{"formula": "the gas-phase abstraction Ru(Me-amd)2(CO)2 + H → Ru(CH3NC(CH2)NCH3)(Me-amd)(CO)2 + H2", "case": "Me-amd: N,N'-dimethylacetamidinate", "xc": "ωB97X-D3(BJ)", "activation entropy at 298 K and 1 bar (from separated reactants, doublet path) [J/(mol K)]": -102.9, "zero-point contribution to the activation enthalpy (from separated reactants, doublet path) [kJ/mol]": -6.3}
{"formula": "gas-phase reaction Si(CH3)2(N(CH3)2)2 + SiCl(OSiH3)3 → SiCl(CH3)2(N(CH3)2) + Si(OSiH3)3(N(CH3)2)", "case": "second reactant: a molecular model of a chloride; surface modeled: silica", "xc": "ωB97X-D3(BJ)", "activation entropy at 298 K and 1 bar (from separated reactants, singlet path) [J/(mol K)]": -267.5, "zero-point contribution to the activation enthalpy (from separated reactants, singlet path) [kJ/mol]": 14.7}
{"formula": "gas-phase reaction Si(CH3)3(NHSi(CH3)3) + SiH3OH → Si(CH3)3(OSiH3) + Si(CH3)3(NH2)", "case": "second reactant: a molecular model of a lone silanol, in its smallest model; surface modeled: silica", "xc": "ωB97X-D3(BJ)", "activation entropy at 298 K and 1 bar (from separated reactants, singlet path) [J/(mol K)]": -181.3, "zero-point contribution to the activation enthalpy (from separated reactants, singlet path) [kJ/mol]": 8.7}
{"formula": "gas-phase reaction Ru(cymene) + Si(NH2)4 → RuH(NHSi(NH2)3)(cymene)", "case": "second reactant: a molecular model of an amino group; surface modeled: silicon nitride; cymene: p-cymene", "xc": "ωB97X-D3(BJ) (ωB97X-V for some structures)", "remark": "another of the model's groups binds in the highest saddle, which may lie too low", "activation entropy at 298 K and 1 bar (from separated reactants, singlet path) [J/(mol K)]": -206.8, "zero-point contribution to the activation enthalpy (from separated reactants, singlet path) [kJ/mol]": -0.9}
{"formula": "the gas-phase oxidative addition Ir(acac)(cod) + H2O → IrH(acac)(cod)(OH)", "case": "acac: acetylacetonate, cod: 1,5-cyclooctadiene", "xc": "ωB97X-D3(BJ)", "activation entropy at 298 K and 1 bar (from separated reactants, singlet path) [J/(mol K)]": -145.9, "zero-point contribution to the activation enthalpy (from separated reactants, singlet path) [kJ/mol]": 0.0}
{"formula": "gas-phase abstraction Ni(acac)2 + Cl → Ni(CH3C(O)CHC(CH2)O)(acac) + HCl", "case": "acac: acetylacetonate", "xc": "ωB97X-D3(BJ)", "remark": "a ground state's spin is unsure", "activation entropy at 298 K and 1 bar (from separated reactants, quartet path) [J/(mol K)]": -120.3, "zero-point contribution to the activation enthalpy (from separated reactants, quartet path) [kJ/mol]": -18.0}
{"formula": "the gas-phase oxidative addition Rh(acac) + H2O → RhH(acac)(OH)", "case": "acac: acetylacetonate", "xc": "ωB97X-D3(BJ)", "remark": "a ground state's spin is unsure", "activation entropy at 298 K and 1 bar (from separated reactants, singlet path) [J/(mol K)]": -162.6, "zero-point contribution to the activation enthalpy (from separated reactants, singlet path) [kJ/mol]": 0.9}
{"formula": "the gas-phase addition RuOF4 + H2O → Ru(OH)2F4", "xc": "ωB97X-D3(BJ)", "remark": "spin-contaminated", "activation entropy at 298 K and 1 bar (from separated reactants, singlet path) [J/(mol K)]": -141.4, "zero-point contribution to the activation enthalpy (from separated reactants, singlet path) [kJ/mol]": -1.7}
{"formula": "gas-phase abstraction Cu(iPr-amd) + OH → Cu(CH3CH(CH2)NC(CH3)NCH(CH3)CH3) + H2O", "case": "iPr-amd: N,N'-diisopropylacetamidinate", "xc": "ωB97X-D3(BJ)", "activation entropy at 298 K and 1 bar (from separated reactants, doublet path) [J/(mol K)]": -160.0, "zero-point contribution to the activation enthalpy (from separated reactants, doublet path) [kJ/mol]": -3.7}
{"formula": "gas-phase silylation reaction WOF4 + SiH4 → WO(SiH3)F3 + HF", "xc": "ωB97X-D3(BJ) (ωB97X-V for some structures)", "activation entropy at 298 K and 1 bar (from separated reactants, singlet path) [J/(mol K)]": -129.3, "zero-point contribution to the activation enthalpy (from separated reactants, singlet path) [kJ/mol]": -2.0}
{"formula": "gas-phase reaction MoO2Br2 + Si(OH)(OSiH3)3 → MoO2(OH)Br + SiBr(OSiH3)3", "case": "second reactant: a molecular model of a lone silanol; surface modeled: silica", "xc": "ωB97X-D3(BJ)", "activation entropy at 298 K and 1 bar (from separated reactants, singlet path) [J/(mol K)]": -224.6, "zero-point contribution to the activation enthalpy (from separated reactants, singlet path) [kJ/mol]": 3.6}
{"formula": "the gas-phase reaction Ru(C2H5)Cp(CO)2 + cyclo[NHSiH2NHSiH2] → Ru(cyclo[NSiH2NHSiH2])Cp(CO)2 + C2H6", "case": "second reactant: a molecular model of a silazane ring of two Si; surface modeled: silicon nitride", "xc": "ωB97X-D3(BJ)", "remark": "a structure keeps a stray imaginary mode", "activation entropy at 298 K and 1 bar (from separated reactants, singlet path) [J/(mol K)]": -169.2, "zero-point contribution to the activation enthalpy (from separated reactants, singlet path) [kJ/mol]": -13.0}
{"formula": "gas-phase proton-transfer reaction SiH2Cl2 + H2O2 → SiHCl2OOH + H2", "xc": "ωB97X-D3(BJ)", "activation entropy at 298 K and 1 bar (from separated reactants, singlet path) [J/(mol K)]": -163.1, "zero-point contribution to the activation enthalpy (from separated reactants, singlet path) [kJ/mol]": -6.2}
{"formula": "gas-phase ligand exchange Ru(C2H5)Cp(CO)2 + AlH(CH3)2 → RuHCp(CO)2 + Al(C2H5)(CH3)2", "xc": "ωB97X-D3(BJ)", "activation entropy at 298 K and 1 bar (from separated reactants, singlet path) [J/(mol K)]": -194.1, "zero-point contribution to the activation enthalpy (from separated reactants, singlet path) [kJ/mol]": 2.3}
{"formula": "gas-phase oxidative addition MoCp2 + H2O → MoHCp2(OH)", "xc": "ωB97X-D3(BJ)", "activation entropy at 298 K and 1 bar (from separated reactants, singlet path) [J/(mol K)]": -169.0, "zero-point contribution to the activation enthalpy (from separated reactants, singlet path) [kJ/mol]": 3.9}
{"formula": "gas-phase proton-transfer reaction Ir(CH2CHCH2)(CO)3 + N2H4 → Ir(NH2NH)(CO)3 + CH3CHCH2", "xc": "ωB97X-D3(BJ)", "activation entropy at 298 K and 1 bar (from separated reactants, singlet path) [J/(mol K)]": -171.0, "zero-point contribution to the activation enthalpy (from separated reactants, singlet path) [kJ/mol]": -7.2}
{"formula": "gas-phase silylation reaction HfI4 + SiH4 → Hf(SiH3)I3 + HI", "xc": "ωB97X-D3(BJ)", "activation entropy at 298 K and 1 bar (from separated reactants, singlet path) [J/(mol K)]": -115.5, "zero-point contribution to the activation enthalpy (from separated reactants, singlet path) [kJ/mol]": -5.2}
{"formula": "the gas-phase protolysis WOCl4 + N2H4 → WO(NH2NH)Cl3 + HCl", "xc": "ωB97X-D3(BJ)", "activation entropy at 298 K and 1 bar (from separated reactants, singlet path) [J/(mol K)]": -177.5, "zero-point contribution to the activation enthalpy (from separated reactants, singlet path) [kJ/mol]": -5.7}
{"formula": "gas-phase addition Mo((CH3)3CN)2(N(CH3)2)2 + H2 → MoH((CH3)3CNH)((CH3)3CN)(N(CH3)2)2", "xc": "ωB97X-D3(BJ)", "activation entropy at 298 K and 1 bar (from separated reactants, singlet path) [J/(mol K)]": -143.6, "zero-point contribution to the activation enthalpy (from separated reactants, singlet path) [kJ/mol]": 12.9}
{"formula": "gas-phase abstraction reaction of H atoms with Nb(CH3O)5 to give Nb(CH3O)4(HCHO) and H2", "xc": "ωB97X-D3(BJ)", "activation entropy at 298 K and 1 bar (from separated reactants, doublet path) [J/(mol K)]": -101.3, "zero-point contribution to the activation enthalpy (from separated reactants, doublet path) [kJ/mol]": -5.9}
{"formula": "gas-phase abstraction reaction of H atoms with WOF4 to give WOF3 and HF", "xc": "ωB97X-D3(BJ)", "activation entropy at 298 K and 1 bar (from separated reactants, doublet path) [J/(mol K)]": -80.0, "zero-point contribution to the activation enthalpy (from separated reactants, doublet path) [kJ/mol]": 4.2}
{"formula": "gas-phase reaction of Ru(C6H6) with NH3 giving the oxidative-addition product RuH(C6H6)(NH2)", "xc": "ωB97X-D3(BJ) (ωB97X-V for some structures)", "activation entropy at 298 K and 1 bar (from separated reactants, singlet path) [J/(mol K)]": -144.6, "zero-point contribution to the activation enthalpy (from separated reactants, singlet path) [kJ/mol]": -1.1}
{"formula": "vapor-phase BCl3 addition to MoO2F2 producing MoO(BCl2O)ClF2", "xc": "ωB97X-D3(BJ)", "activation entropy at 298 K and 1 bar (from separated reactants, singlet path) [J/(mol K)]": -161.4, "zero-point contribution to the activation enthalpy (from separated reactants, singlet path) [kJ/mol]": 1.3}
{"formula": "gas-phase reaction RuO4 + Si(OH)(CH3)(OSiH3)2 → RuO3(OSi(CH3)(OSiH3)2)(OH)", "case": "second reactant: a molecular model of a silanol beside a methyl; surface modeled: a low-k organosilicate", "xc": "ωB97X-D3(BJ)", "activation entropy at 298 K and 1 bar (from separated reactants, singlet path) [J/(mol K)]": -171.3, "zero-point contribution to the activation enthalpy (from separated reactants, singlet path) [kJ/mol]": -4.3}